## Cu(111) (clean surface), reaction RuCp2 → C10H9Ru* + H* (by C-H scission; RuCp2 = bis(cyclopentadienyl)ruthenium) at a full inhibitor layer of pyridine (bound by pyridine → C5H4N* + ½ H2; 4.7 per nm²), less one molecule per cell,, 1.48 nm² cell
r²SCAN+rVV10 results
Bader atomic charge of the Cu atom taking part in the reaction, at the transition state: 0.17 e
Bader atomic charge of the C atom taking part in the reaction, at the transition state: -0.28 e
Bader atomic charge of the H atom taking part in the reaction, at the transition state: -0.06 e